Q: What does PBEsol give for the band of the bend of OH bonded to Si (the higher in wavenumber of 2 such; one mode per cell) at the reacting site after the step Zn-O-H* + Hf(NMe2)4 → Zn-O-Hf(NMe2)3* + HNMe2 (earlier: ZnMe2 binds at O-H and loses Me as CH4, then H2O replaces the grafted group's Me with OH, releasing CH4) on α-cristobalite SiO₂(101) slab bearing 4.9 single silanols (≡Si-OH) per square nanometer of surface (cell area 1.6 nm²) (remark: not checked against measurements; the product may have lower forms; rough, from few k-points)?
A: The in-plane IR intensity per cell (x + y) is 38 km/mol.